Computed values

Sr4NiRuO8 in Cmmm by r2SCAN+U => log moment slope with log volume 0.41, hydrostatic bulk modulus 127 GPa